When ScAgCl<sub>4</sub> (P2/m, no. 10) is calculated with PBE+D3(BJ) (remark: without LO-TO splitting), the highest optical phonon frequency at Γ is 314 cm-1. When ordered GeS<sub>0.5</sub>Se<sub>0.5</sub> (P4/mmm, no. 123) is calculated with PET-OMat-S (machine-learned potential) (remark: without LO-TO splitting), the highest optical phonon frequency at Γ is 136 cm-1.